Simulation summary

We ran LC-ωPBE-D3(BJ)/SMD//B3LYP-D4 on Si–Si oxidation by HO2⁻(aq) in silicon modeled as the Si(SiH3)2F-SiH3 cluster (with 3 extra water molecules treated explicitly, 1 mol L⁻¹ etchant, oxidation via a multistep mechanism) (remark: this method missed its lab check; the change with temperature is unreliable; rough, as its top isn't a saddle) and found that its log10 of the Eyring rate per bond in s⁻¹ (80 °C, 1 mol/L of etchant) is 6.4.
When Cl atom transfer from adsorbed TiCl4 to the Al-terminated Al3Ti(110) surface, leaving TiCl3* is calculated with optB88-vdW//rev-vdW-DF2 (remark: the same calculation in rev-vdW-DF2 missed its lab check), the activation barrier from the adsorbed reactant is 0.54 eV and the energy of the transition state relative to the gas-phase reactant is -1.83 eV.
When L12 ScRh3 is calculated with LAK (remark: not checked against measurements), the Fermi surface area summed over both spins is 39.8 Å⁻², the mean Fermi velocity is 5.69 ×10⁵ m/s and the density of states at the Fermi level is 0.809 states/(eV atom).
We ran r2SCAN+rVV10 on an O atom (bonded to H and C) of intact adsorbed HCOOH on bare Ru(0001) (coverage 0.99 per nm²) (remark: at best metastable, as a reacted form is lower) and found that its bond length O-H is 1.01 Å, its bond length O-C is 1.30 Å and its height above the adsorbate-free surface's top heavy atom is 3.0 Å.
We ran ωB97X-D3(BJ) on gaseous SnH(NH2)3 (name: triamidohydridotin) and found that its zero-point energy is 2.268 eV.
We ran ωB97X-D3(BJ) on gaseous BH(NH2)2 (name: diaminoborane) and found that its zero-point energy is 1.818 eV, its lowest harmonic wavenumber is 358 cm-1 and its highest harmonic wavenumber is 3744 cm-1.
When the arsenic interstitial (As(i)) in 3R-MoS2 is calculated with HSE06 hybrid DFT (remark: a lower state may be missing; a charge may not be stable; a further charge may be stable; this method missed its lab check), the highest stable charge is 3 e.
We ran transition-state theory on optB88-vdW//r2SCAN+rVV10 on the reaction O-H* + HfCpCl3 → O-HfCl3* + CpH (HfCpCl3 = trichloro(cyclopentadienyl)hafnium) on amorphous MoO3 with 4.1 OH/nm² (model of the native oxide on Mo) (surface cell area 1.46 nm², p = 10 Pa) (remark: r2SCAN+rVV10 missed its lab check on sticking probabilities; one patch of a glass that a learned potential made; with estimated vibrations) and found that its log10 of the net rate per site in s⁻¹, ignoring competing reactions (150 °C) is -5.0, its log10 of the net rate per site in s⁻¹, ignoring competing reactions (250 °C) is -4.4, its log10 of the net rate per site in s⁻¹, ignoring competing reactions (350 °C) is -4.0 and its log10 of the net rate per site in s⁻¹, ignoring competing reactions (450 °C) is -3.7.
When 3-hexyne adsorbed on hydroxylated monoclinic ZrO2(-111), with 4.5 bridging OH per nm² (molecular adsorption, coverage 0.75 nm⁻²) is calculated with r2SCAN+rVV10, the shortest nonbonded distance from adsorbate H to surface Zr is 2.83 Å.
When gaseous Pt(cod) (name: (1,5-cyclooctadiene)platinum) is calculated with ωB97M-V without VV10//ωB97X-D3(BJ) (remark: not checked against measurements), the mean static electronic polarizability is 19.0 Å³.
When CsK2 (space group P6_3/mmc) (r2SCAN-optimized geometry) is calculated with LAK, the mean Fermi velocity is 5.77 ×10⁵ m/s.
When the reaction CHO2* → H* + CO2 at a full inhibitor layer of HCOOH (bound by HCOOH → CHO2* + ½ H2; 6.7 per nm²) on bare copper(111) (cell footprint 1.48 nm²) is calculated with transition-state theory on r2SCAN+rVV10 (remark: this method missed its lab check on layers' densities and losses; other bonds change too), the Arrhenius activation energy of desorption of the gaseous product (250 °C) is 0.40 eV, the log10 of the prefactor of desorption of the gaseous product in s⁻¹ (250 °C) is 14.9 and the log10 of the rate constant of desorption of the gaseous product in s⁻¹ (250 °C) is 11.0.
We ran TASK on r2SCAN+rVV10 geometries on V-doped 2H-WS2 (P63/mmc, 12.5% of W sites substituted, 2.3×10²¹ cm⁻³) (bulk layered compound, periodic impurities in the neutral charge state, lattice vectors from r2SCAN+rVV10 before doping, SOC off) (remark: not checked against measurements) and found that its mean energy of the lowest majority-spin V d level in the valence band (above the valence band edge) is -1.27 eV, its bottom of the lowest majority-spin V d level in the valence band (above the valence band edge) is -1.47 eV, its top of the lowest majority-spin V d level in the valence band (above the valence band edge) is -1.08 eV, its filling of the lowest majority-spin V d level in the valence band is 100 % and its share on V of the lowest majority-spin V d level in the valence band is 33 %.
We ran PBEsol (partly with r2SCAN force constants) + T-matrix and Boltzmann transport on As on Ge's site in rutile GeO2 (space group P42/mnm) (charge +1, no free-carrier scattering, 1e20 defects/cm³, averaged over directions) (remark: the same calculation in r2SCAN missed its lab check on dopants that give free carriers; the defect's scattering is probably a little low; the change in the bonds probably reaches beyond the atoms calculated) and found that its lattice thermal conductivity at 300 K (with only the defect's force-constant change) is 43.3 W/(m K).
We ran DD-PBE0 on HSE06 geometries on F on C's site in 4H-SiC (space group P63mc) (4H polytype, charge +2, spin 1/2, on the quasi-cubic site of C, about Cs symmetry, nucleus: Si with 3 C at 1.82 to 1.84 Å, with the most spin, mean of 2 alike) (remark: this charge is never the stable one) and found that its net spin on the atom (in its Voronoi cell) is 0.220 electrons.
When the elementary step CH3CH2CHC* + * → CH3CHCHC* + H* on Ir(111) is calculated with optB88-vdW//rev-vdW-DF2 (remark: not checked against measurements), the reaction energy (each species adsorbed separately) is 0.07 eV.
When Ti2AlN (space group P6_3/mmc) is calculated with r2SCAN meta-GGA, the formation energy is -1.29 eV/atom.
When the initial uptake of RuO4 after the inhibitor bis(dimethylamino)dimethylsilane (100 Pa; a layer with a one-molecule gap in each cell wherever it stays) on bare TiN(100) versus amorphous Si3N4 with 4.3 NH2 and 4.3 NH per nm² (precursor at 10 Pa) is calculated with transition-state theory on optB88-vdW//r2SCAN+rVV10 (no better than guessing on published processes) (remark: r2SCAN+rVV10 missed its lab check on sticking probabilities; first steps on ideal surfaces, not a film's selectivity; one patch of a glass that a learned potential made; the limits are for a further step that takes 1 s or no time; the slab has a lower form; this approach missed its lab check on selectivity; uptake on TiN(100) is rough), the lower limit of log10 of the uptake rate on TiN(100) over that on Si3N4 (350 °C) is 6.7 and the upper limit of log10 of the uptake rate on TiN(100) over that on Si3N4 (350 °C) is 8.4.
We ran RPBE//rev-vdW-DF2 on an overlayer of NH2 on Si-terminated NbSi2(10-12) (1.53 nm² of surface per periodic cell) (remark: not checked against measurements; the surface itself rearranges; may be far too high, as forms that rebuild the surface were set aside) and found that its mean formation energy per adsorbate (15.6 per nm², against NH3(g) and H2(g)) is 0.41 eV.
When a surface N atom (bonded to H and 3 Ga; level with the adsorbate-free surface's top heavy atom) beside reacted EtOH (split into C2H5O (on Ga) and H (on N)) on clean (10-10) surface of GaN (surface concentration Γ = 1.01 nm⁻²) is calculated with r2SCAN+rVV10 (remark: other products may be lower), the bond length N-H is 1.02 Å, the shortest bond length N-Ga is 1.93 Å and the longest bond length N-Ga is 1.96 Å.
We ran rev-vdW-DF2 on freestanding 1T-HfSe2 monolayer with one F adatom (remark: depends on the cell's size; not checked against measurements) and found that its binding energy of the free neutral atom to the sheet (positive if bound) is 3.58 eV.
We ran r2SCAN+rVV10//rev-vdW-DF2 on Al3Ta(101) (space group I4/mmm) (outer planes as cut: Al/Ta/Al/Al at depths of 0.0/0.9/1.8/2.6 Å, axes: 3.8 × 3.8 × 8.6 Å) (remark: not checked against measurements) and found that its surface energy (at mid-range chemical potentials) is 2.79 J/m2.
When an O atom (bonded to 4 Zn at 1.93 to 2.22 Å) in Ga-Zn-O in the amorphous phase (Ga:Zn at. ratio 1:2) (defect-free quenched configuration #1) is calculated with r2SCAN with semicore states (remark: such values missed their lab check; a learned potential made the glass), the quadrupole coupling C_Q of ¹⁷O is 3.27 MHz.
When the gas-phase reaction MoH6 + NH3 → MoH5(NH2) + H2 is calculated with transition-state theory on r2SCAN-D4//PBE0-D3(BJ) (remark: not checked against measurements; the reactants first form a complex; the barrier from the reactants' complex may be much higher), the log10 of the rate per molecule in s⁻¹ under 100 Pa of the co-reactant (200 °C) is 6.4, the log10 of the rate per molecule in s⁻¹ under 100 Pa of the co-reactant (300 °C) is 6.0 and the log10 of the rate per molecule in s⁻¹ under 100 Pa of the co-reactant (400 °C) is 5.7.
When the gas-phase ion-pair formation e⁻ + C2F → CF⁺ + C⁻ + e⁻ (parent molecule: fluoroethynyl radical) is calculated with CCSD(T)//ωB97X-D3(BJ) (remark: not checked against measurements), the thermochemical threshold energy at 0 K is 12.93 eV.
We ran HSE06 on r2SCAN geometries on an H atom (neighbours In at 1.84 Å (which has 5 O), In at 1.96 Å (4 O); nearest O at 2.79 and 2.80 Å) at an O vacancy holding one H (charge 0; as H on metal; the missing O was bonded to 3 In; nearest metals In at 2.0 Å, In at 2.1 Å, In at 2.1 Å, Ga at 3.5 Å and In at 3.8 Å) in amorphous indium gallium zinc oxide with an atomic ratio of In:Ga:Zn = 3:1:1 (remark: not checked against measurements; a learned potential made the glass; it may ionize in a larger cell; this form is never the stable one in HSE06) and found that its isotropic ¹H hyperfine coupling is 94 MHz, its principal ¹H hyperfine value (smallest in size) is 90.0 MHz, its principal ¹H hyperfine value (middle in size) is 92.0 MHz and its principal ¹H hyperfine value (largest in size) is 99.0 MHz.
When the O atom (of those within 4 Å) whose 1s level changes most at an O vacancy (charge 0) in reduced-density amorphous InGaZnO4 (ρ = 4.75 g cm⁻³) is calculated with r2SCAN ΔSCF (remark: not checked against measurements; a learned potential made the glass; some sites aren't minima in HSE06; some sites include a lasting rearrangement of the glass), the core-level O 1s binding-energy shift (relative to its element's mean in the defect-free film, mean over the 6 sites where it's bonded to 1 In, 1 Ga and 1 Zn) is -0.32 eV.
When polar orthorhombic (Pca21) Hf0.5Zr0.5O2 with Al on 12.5% of the cation sites and Ta on 12.5% of the cation sites (stress-free, Hf12Zr12Al4Ta4O64 SQS supercell, one configuration) is calculated with DFT-LDA (remark: not checked against measurements), the lattice constant a is 5.193 Å, the lattice constant b is 4.919 Å and the lattice constant c is 4.966 Å.
We ran ωB97M-V//ωB97X-D3(BJ) on gaseous InMe2(NSi2H6) (name: (disilylamido)dimethylindium) and found that its N 2p share of the orbital emptied by vertical ionization is 68 %, its H 1s share of the orbital emptied by vertical ionization is 27 % and its root-mean-square radius of the orbital emptied by vertical ionization is 1.8 Å.
We ran ωB97M-V/SMD//B3LYP-D4 with no outer waters and a literature proton hydration energy on the aqueous equilibrium [NbO(C2H3O2)(OH)2(H2O)] + H2O ⇌ [NbO(C2H3O2)(OH)3(H2O)]⁻ + H⁺ (ligand, in any protonation state: acetate) (remark: this method missed its lab check; the method's mean absolute error on like measurements is 4.1 log units) and found that its pKa at 25 °C is 4.5 and its standard Gibbs energy of reaction at 25 °C is 25.7 kJ/mol.
We ran LDA on r2SCAN+rVV10 geometries on a free-standing (111) film of 5 cation layers cut from monoclinic (P21/c) HfO2 (with 4 × (O added as a peroxide) on each face per 49 Å² cell) (remark: not checked against measurements) and found that its surface energy (mean of both faces, relative to the crystal and free O2 at 0 K) is 1.71 J/m2, its energy relative to the bulk monoclinic (P21/c) phase and free O2 at 0 K is 517.4 meV per cation, its energy change from the bare film (per O added as a peroxide, taking up O2, negative if favorable) is 0.047 eV and its magnitude of the difference between its faces' vacuum levels is 0.00 eV.
We ran rev-vdW-DF2//r2SCAN+rVV10 on the reaction C2H3O2* + H2 → AcOH + H* at a full inhibitor layer of acetic acid (bound by AcOH + OH* → C2H3O2* + H2O; 0.7 per nm²) on methylated amorphous SiO2 (a model of SiOCH), with 2.8 Si-CH3 and 1.4 OH per nm² (1.45 nm² cell) (remark: r2SCAN+rVV10 missed its lab check on layers' densities and losses; one patch of a glass that a learned potential made; the slab may have a lower form) and found that its activation barrier (from the adsorbed state) is 1.44 eV, its transition-state energy (relative to the separated reactants) is 1.36 eV, its reaction energy (from the separated reactants to the adsorbed products) is 0.54 eV, its reaction energy (from the separated reactants to the separated products) is 0.92 eV and its desorption energy of the gaseous product is 0.39 eV.